{"compound": "monoclinic Cs2GaSbF6", "space_group": "C2/m", "system": "spin-unpolarized", "method": "r2SCAN meta-GGA", "E_form [eV/atom]": -2.68}
{"compound": "orthorhombic Ti5SiAs2", "space_group": "Cmcm", "method": "r2SCAN meta-GGA", "E_form [eV/atom]": -0.92}
{"compound": "monoclinic lithium calcium magnesium fluoride Li2CaMgF6", "space_group": "P2_1", "method": "r2SCAN meta-GGA", "E_form [eV/atom]": -3.65}
{"compound": "rock-salt silver monochloride", "space_group": "Fm-3m", "measured": "formation enthalpy -127 kJ/mol (cubic, 298 K)", "method": "DFT (PBE)", "E_form [eV/atom]": -0.45}
{"compound": "monoclinic NaGe2MoO6", "space_group": "C2/c", "method": "r2SCAN+rVV10", "E_form [eV/atom]": -1.89}
{"compound": "rhombohedral cobalt hydroxybromide", "space_group": "R-3m", "method": "r2SCAN meta-GGA", "E_form [eV/atom]": -1.04}
{"compound": "rhombohedral uranium beryllium carbide U4Be2C3", "space_group": "R-3m", "method": "r2SCAN meta-GGA", "E_form [eV/atom]": -0.20}
{"compound": "orthorhombic RhAsTe", "space_group": "Pca2_1", "method": "r2SCAN+rVV10", "E_form [eV/atom]": -0.57}